Simulation summary

crystal, symmetry, case, method, remark, ΔE_sub [eV]
tetragonal intermetallic ScTiNi4Al2, No. 123, "silicon dopant on an aluminum site (14-fold site), 1 in 8", DFT-LDA, doubtful: it includes the strain energy of another functional's geometry, -0.12
tetragonal YVO4 (yttrium vanadium oxide), No. 141, "aluminum dopant on a vanadium site, 1 in 6", BEEF-vdW, doubtful: it includes the strain energy of another functional's geometry, 4.10
tetragonal ScZrS (scandium zirconium sulfide), No. 129, "indium dopant on a scandium site, 1 in 8", mBEEF, doubtful: it includes the strain energy of another functional's geometry, 2.12
Ca4LaB3O10, Cm, "S substituting for O (site 2 of 6), 1 in 20", GGA-PBEsol, -, 3.83
rhombohedral KNbO3, R3m, "Ra substituting for K, 1 in 7", HSE, doubtful: it includes the strain energy of another functional's geometry, -0.99
cubic Fe2Rh6B (iron rhodium boride), No. 225, "carbon dopant on a boron site, 1 in 4", PET-OMat-S (machine-learned potential), -, 0.60
IrO2, P42/mnm, "P substituting for Ir, 1 in 8", MS2, doubtful: it includes the strain energy of another functional's geometry, -2.10
Ca4IrO6, R-3c, "Sr substituting for Ca (8-fold site), 1 in 16", PET-OMat-S+D3(BJ) (machine-learned potential), -, 0.23